ordered Sn0.5Si0.5O2 in P21, #4, phosphorus dopant on an oxygen site (site 7 of 8), 1/16 substitution / r2SCAN+D3(BJ) (remark: doubtful: it includes the strain energy of another functional's geometry) / substitution energy 4.69 eV
BiSbSe2Te in R3m, #160, iodine dopant on a tellurium site, 1/7 substitution / revPBE+D3(BJ) (remark: doubtful: it includes the strain energy of another functional's geometry) / substitution energy 0.09 eV
Bi4SSb2Te8 in P-1, #2, germanium dopant on a bismuth site (next to 2 S and 4 Te), 1/8 substitution / MACE-MPA-0 (machine-learned potential) (remark: doubtful: it includes the strain energy of another functional's geometry) / substitution energy 0.58 eV
AlIn5N6 in P3m1, #156, arsenic dopant on a nitrogen site (site 1 of 6), 1/18 substitution / DFT (r2SCAN) / substitution energy 1.41 eV
GeSb2Se4 in R3m, #160, aluminum dopant on a germanium site, 1/4 substitution / DFT (LDA) (remark: doubtful) / substitution energy -0.69 eV
hafnium(IV) selenide in P-3m1, #164, arsenic dopant on a selenium site, -0.75% (0001) epitaxial strain, dopant fraction 1/18 / PBE+D3(BJ) / substitution energy 1.94 eV
boron nitride in P-6m2, #187, tin dopant on a boron site (site 1 of 2), 1/18 substitution / DFT (LDA) (remark: doubtful: it includes the strain energy of another functional's geometry) / substitution energy 6.58 eV
Pd2Si4TiW in P4/mmm, #123, cadmium dopant on a palladium site (14-fold site), 1/8 substitution / rev-vdW-DF2 (remark: doubtful: it includes the strain energy of another functional's geometry) / substitution energy 1.80 eV
NiAs-type nickel bismuthide, lead dopant on a bismuth site, 1/16 substitution / DFT (PBE) (remark: doubtful: it includes the strain energy of another functional's geometry) / substitution energy 0.19 eV
Mo2SSe3 in P3m1, N substituting for S, 1 in 4 / PBE+D3(BJ) / substitution energy 1.90 eV
Ga2InN3 in R3, #146, cadmium dopant on an indium site (site 2 of 2), 1/4 substitution / PET-MAD-S 1.6 (machine-learned potential) / substitution energy 2.13 eV
lutetium nickel borocarbide in I4/mmm, #139, oxygen dopant on a boron site, 1/10 substitution / DFT (PBEsol) / substitution energy 1.23 eV
CuS2Zn in P3m1, #156, antimony dopant on a copper site, +2% (0001) epitaxial strain, dopant fraction 1/9 / DFT (PBEsol) / substitution energy -0.56 eV
Ge4SiSn in P3m1, #156, nitrogen dopant on a germanium site (site 7 of 8), 1/24 substitution / SevenNet-0+D3(BJ) (machine-learned potential) / substitution energy 1.13 eV
NiAs-type manganese monoselenide in P63/mmc, #194, cobalt dopant on a manganese site, 1/18 substitution / MACE-MPA-0 (machine-learned potential) / substitution energy 0.85 eV
GaSSeTl in P3m1, #156, iodine dopant on a selenium site (next to 3 Ga), 1/8 substitution / DFT (LDA) (remark: doubtful: it includes the strain energy of another functional's geometry) / substitution energy 0.67 eV